Calculated properties

PtAl in P213, Pt on Al's site paired with one Al vacancy / RPBE (remark: the same calculation in r2SCAN missed its lab check on diffusion in compounds) / effective formation energy (stoichiometric crystal at 300 °C): 2.60 eV
Au/h-BN free-standing monolayer with a pentagon-heptagon grain boundary, tilt angle 21.8°, homoelemental B-B bonds (one Au atom), adsorbed state for incidence from below / r2SCAN+rVV10 / Bader charge of Au: -0.11 e / Hirshfeld moment of Au: 0.65 μB / net spin moment: 1 μB / shortest Au-B distance: 2.38 Å
antiferrodistortive SrTiO3, H_i–V_Sr, charge 0, spin 1/2, about C1 symmetry, nucleus: O with 2 Ti at 1.88 to 1.98 Å and 3 Sr at 2.61 to 2.78 Å, 2.77 Å from the atom with the most spin / DD-PBE0 on HSE06 geometries (remark: this charge is never the stable one; some of the distortion may be the host's own) / isotropic ¹⁷O hyperfine coupling a: -5.16 MHz / axial ¹⁷O hyperfine coupling b (A∥ = a + 2b): -6.64 MHz / net spin on the atom (in its Voronoi cell): 0.038 electrons
HCl adsorbed on α-quartz SiO2(10-10) with 7.6 vicinal silanols per nm², molecularly adsorbed at 0.76 per nm² / RPA+rSE@PBEsol//r2SCAN+rVV10 (remark: not checked against measurements) / adsorption energy (negative if bound): -0.30 eV
bare molybdenum(110), reaction C6H17N2Si* + H2O → SiMe2(NMe2)2 + OH* at a full inhibitor layer of bis(dimethylamino)dimethylsilane (bound by SiMe2(NMe2)2 → SiC6H17N2* + ½ H2; 2.0 per nm²), in-plane cell area 1.54 nm² / optB88-vdW//r2SCAN+rVV10 (remark: r2SCAN+rVV10 missed its lab check on layers' densities and losses; other bonds change too) / reaction energy (from the separated reactants to the adsorbed products): -1.00 eV / reaction energy (from the separated reactants to the separated products): 0.03 eV / desorption energy of the gaseous product: 1.03 eV
sinoite (Si2N2O), C_N–C_N, charge 0, C1 symmetry, atom: one of the defect's two C, with 3 Si as neighbours / r²SCAN / single-atom (Einstein) wavenumber (stiffest axis, with all other atoms held): 916 cm-1 / single-atom (Einstein) wavenumber (middle axis, with all other atoms held): 899 cm-1 / single-atom (Einstein) wavenumber (softest axis, with all other atoms held): 441 cm-1
the gas-phase reaction Al(iPr-amd)Cl2 → Al(iPr-amd)Cl + Cl, iPr-amd: N,N'-diisopropylacetamidinate / a collision-limit estimate on ωB97M-V//PBE0-D3(BJ) with Lindemann falloff (remark: not checked against measurements) / log10 of an upper bound on the rate constant in s⁻¹ (300 °C, in 100 Pa of N2): -31.6
gaseous styrene / ωB97M-V//ωB97X-D3(BJ) / change in the cation's energy on relaxing from the neutral's geometry: -0.17 eV
Si(100)-2×1 surface saturated with H–Si–Si–OH dimers, all oriented the same way within a row, Hf atom (in C12H33HfN4; bonded to 4 N, and to O of the surface) of reacted Hf(NEtMe)4 (turned into C12H33HfN4 (with H from the slab, on O)), θ = 0.42 nm⁻² / r2SCAN ΔSCF on r2SCAN+rVV10 geometries (remark: not checked against measurements; other products may be lower; less sure, as electrons probably drifted into a level that the hole pulls down; less sure for a transition metal in a compound) / core-level Hf 4f7/2 binding-energy shift (relative to Hf bonded to 4 N in gaseous Hf(NEtMe)4): -0.09 eV / final-state (screening) part of the Hf 4f7/2 shift (relative to Hf bonded to 4 N in gaseous Hf(NEtMe)4): -1.01 eV
wurtzite ZnO in No. 186, Ca_Zn, direction-averaged, at a neutral defect density of 1e20 cm^-3 / HSE06 (partly with r2SCAN force constants) + T-matrix and Boltzmann transport (remark: the same calculation in r2SCAN missed its lab check) / lattice thermal conductivity at 300 K (with only the defect's mass change): 52.0 W/(m K) / lattice thermal conductivity at 300 K (with only the defect's force-constant change): 42.4 W/(m K)
β-Ga2O3 in C2/m, interstitial C, in its lowest form at each charge / HSE (remark: not checked against measurements) / transition level above valence band (+2/0): 3.41 eV / pressure coefficient of the transition level's height above the valence band (+2/0): 5 meV/GPa / pressure coefficient of the transition level's depth below the conduction band (+2/0): 41 meV/GPa
Cu in Fm-3m, Si on Cu's site at the 1/2⟨110⟩ edge dislocation, Burgers vector 1/2⟨110⟩, line along ⟨112⟩, glide plane (111), one defect per 8.7 Å of line / r2SCAN on PBEsol geometries (remark: this method missed its lab check) / binding energy to the dislocation (positive if they attract): 0.14 eV
(0001) face of ruthenium with 25% of its hcp hollows filled by oxygen in a 2×2 superstructure, C atom (bonded to 3 H and Al; one of 2 alike) of intact adsorbed AlMe2Cl, θ = 0.99 nm⁻² / RPBE ΔSCF on r2SCAN+rVV10 geometries (remark: not checked against measurements) / core-level C 1s binding-energy shift (relative to C bonded to 3 H and Al in gaseous AlMe2Cl, after adding the adsorbate-free surface's work function): -1.94 eV
C substituting for one Mo atom at a depth of 2.4 Å in Si-terminated Mo3Si(110) / r2SCAN+rVV10 on rescaled rev-vdW-DF2 geometries (remark: the same calculation in rev-vdW-DF2 missed its lab check on pure metals; a host atom moved far off its site) / substitution energy (C taken from gaseous CH4 minus 2 H2, Mo returned to solid Mo): 4.37 eV / segregation energy (from the like site 4.1 Å deep, negative if this site is favored): -0.16 eV
cubic CoSi2 in No. 225, (311)-oriented surface, outer planes as cut: Si/Co/Si/Si at depths of 0.0/0.4/0.8/1.6 Å / optB88-vdW//rev-vdW-DF2 (remark: not checked against measurements) / surface energy: 2.03 J/m²
unsupported 8-cation-layer (111) slab cleaved from ferroelectric o-ZrO2 (Pca21), c as polar axis, F⁻ bound to the positive polar surface and F on O sites of the negative one, areal density 1 per 46 Å² each / r2SCAN+rVV10 (remark: not checked against measurements) / effective coordination number in cation layer 7 (counted from the polarization's positive face): 6.7 / effective coordination number in cation layer 8 (counted from the polarization's positive face): 5.8